Calculated properties

## La2TaSbO8 (Cm)
r²SCAN results
remark: doubtful: the cell and its end members may not have kept one structure
energy of mixing from LaTaO4 and LaSbO4 in the Cmc21 structure: -1.082 meV/atom